Calculated properties

When hardystonite (Ca2ZnSi2O7) is calculated with r²SCAN+U, scaled to measurement, the Eem(Mn²⁺) from r²SCAN+U is 2.43 eV.

We ran r²SCAN+U, scaled to measurement on LiMgZn2GaO5 (#4) (ion: Mn2+) and found that its Eem(Mn²⁺) from r²SCAN+U is 2.38 eV.

We ran r²SCAN+U, scaled to measurement on NaSrLaW3O12 (#82) (ion: Mn2+) and found that its Eem(Mn²⁺) from r²SCAN+U is 2.27 eV.

When Sr8Zn4Ta3SbO20F4 (#2) is calculated with r²SCAN+U, scaled to measurement, the Eem(Mn²⁺) from r²SCAN+U is 1.51 eV.

We ran r²SCAN+U, scaled to measurement on ZnBeO2 (#33) and found that its Eem(Mn²⁺) from r²SCAN+U is 2.27 eV.

When zincospiroffite (Zn2Te3O8) (ion: Mn2+) is calculated with r²SCAN+U, scaled to measurement, the Eem(Mn²⁺) from r²SCAN+U is 1.62 eV.

When Ca2Mg2ThGe3O12 (#142) is calculated with r²SCAN+U, scaled to measurement, the Eem(Mn²⁺) from r²SCAN+U is 1.74 eV.

We ran r²SCAN+U, scaled to measurement on melilite-type strontium magnesium disilicate and found that its Eem(Mn²⁺) from r²SCAN+U is 2.35 eV.